Computed values

GaTi3N2 (P63/mmc) / r2SCAN with the coupling to phonons / Sommerfeld coefficient γ in r2SCAN 12.30 mJ/(mol K²)